According to RPBE on rescaled r2SCAN geometries, interstitial Cl (Clᵢ) in Au (gold) in Fm3̄m (in equilibrium with Cl₂ at 1 bar, compound phases excluded) (remark: not checked against measurements; the small cell strains the interstitial, raising its energy) has a log10 of the solubility in Cl atoms per host atom (100 °C) of -46.8, a log10 of the solubility in Cl atoms per host atom (400 °C) of -27.8 and a log10 of the solubility in Cl atoms per host atom (800 °C) of -19.0.